pristine Al(111) after an uptake of 3.6 Cl atoms nm⁻², recoil ejection of AlCl from the surface, kick along the outward normal to the group fragment of 1 Al and 1 Cl as a whole with ligands that it shared with its neighbours, which has 8 Al-Al and 1 Cl-Al bonds to the surface and whose Al lies 3.55 Å below the highest atom, 0.83 nm² cell at 0 K, one trajectory after a recoil of 4.001 eV
functional: r2SCAN molecular dynamics
force pulling the fragment of 1 Al and 1 Cl back (at 15.56 fs): 1.08 eV/Å
force pulling the fragment of 1 Al and 1 Cl back (at 31.5 fs): 1.51 eV/Å
force pulling the fragment of 1 Al and 1 Cl back (at 47.99 fs): 1.52 eV/Å
force pulling the fragment of 1 Al and 1 Cl back (at 69.96 fs): 1.11 eV/Å
force pulling the fragment of 1 Al and 1 Cl back (at 93.29 fs): 0.85 eV/Å
force pulling the fragment of 1 Al and 1 Cl back (at 124.46 fs): 0.51 eV/Å